First-principles data

With RPBE//r²SCAN+rVV10, we obtain for the reaction Hf* + 4 F* + pyridine(g) → Hf vacancy + HfF4(py)(g) (py = pyridine) at a top Hf atom (originally bonded to 5 F and 1 O) on amorphous HfO2 with 6.7 F/nm² (surface area of 1.19 nm² per cell) (remark: not checked against measurements; one patch of a glass that a learned potential made; the surface is metastable, as it has a lower form) an overall reaction energy, normalised to the number of atoms removed of 0.83 eV. With HSE06-D3(BJ)//r²SCAN+rVV10, we obtain for the etch reaction CoCl2(s) + C2H6(g) → CoCl(C2H5)(g) + HCl(g) of CoCl2(s) (space group R-3m) (remark: only r2SCAN+rVV10 has a lab check's verdict; another spin state is close in energy) an overall reaction energy, normalised to the number of atoms removed of 4.33 eV. With r²SCAN+rVV10, we obtain for the reaction Ni* + 2 Cl* + CF3COOH(g) → Ni vacancy + NiCl(CF3COO)(g) + HCl(g) at a top Ni atom (originally bonded to 5 Cl) on NiCl2 (10-14) surface (surface area of 1.44 nm² per cell) (remark: this method missed its lab check on which materials etch) an overall reaction energy, normalised to the number of atoms removed of 3.68 eV. Calculations on the etch reaction ZrF4(s) + 2 HCOOH(g) → ZrF2(HCOO)2(g) + 2 HF(g) of ZrF4(s) (space group C2/c) with rev-vdW-DF2//r²SCAN+rVV10 (remark: only r2SCAN+rVV10 has a lab check's verdict) yield an overall reaction energy, normalised to the number of atoms removed of 2.42 eV. With r²SCAN+rVV10, we obtain for the reaction Al* + 3 F* + HCl(g) → AlF2Cl(g) + HF(g) at the added Al atom (originally bonded to 5 F) on α-AlF3(01-12) with one added AlF3 unit (1.92 nm² cell) (remark: this method missed its lab check on which materials etch) an overall reaction energy, normalised to the number of atoms removed of 3.73 eV. Calculations on the reaction Hf* + 4 F* + 4 Hacac(g) → Hf vacancy + Hf(acac)4(g) + 4 HF(g) at a top Hf atom (originally bonded to already come out onto the surface, 6.3 Å from its site, and has 6 F) on fluorinated monoclinic HfO2(-111), with 18.3 F per nm² (in a rebuilt form of the surface, 1.31 nm² cell) with r²SCAN+rVV10 (remark: this method missed its lab check on which materials etch; the surface has many rebuilt forms, and lower ones may exist; the surface is metastable, as it has a lower form) yield an overall reaction energy, normalised to the number of atoms removed of 2.81 eV. With ωB97M-V//r²SCAN+rVV10, we obtain for the reaction Ga* + 3 F* + 2 CH4(g) → Ga vacancy + GaF(CH3)2(g) + 2 HF(g) at a top Ga atom (originally bonded to 3 F and 2 O) on fluorinated β-Ga2O3(010), θ(F) = 11.6 nm⁻² (surface area of 1.37 nm² per cell) (remark: r2SCAN+rVV10 missed its lab check on which materials etch; the surface is metastable, as it has a lower form) an overall reaction energy, normalised to the number of atoms removed of 6.39 eV. With r²SCAN+rVV10, we obtain for the etch reaction ZnF2(s) + CH4(g) → ZnF(CH3)(g) + HF(g) of ZnF2(s) (space group P42/mnm) an overall reaction energy, normalised to the number of atoms removed of 3.47 eV.